Computed values

crystal; system; method; remark; final-state energy with products adsorbed, relative to reactants at infinite separation [eV]; reaction energy between isolated reactants and isolated products [eV]; ΔE_des (gaseous product) [eV]
AlN(0001) with 3/4 ML NH2 and 1/4 ML NH3 on the top-layer Al atoms; reaction N-H* + MoOF4 → N-MoOF3* + HF, 1.00 nm² periodic slab model; HSE06-D3(BJ)//r²SCAN+rVV10; "not checked against measurements; other bonds change too; the polar slab has an unscreened field"; -1.62; -0.98; 0.64